ZrTiN (#31), neutral Ti vacancy, 24-atom supercell, elemental reference states by r2SCAN meta-GGA -> formation energy E$_f$ 3.77 eV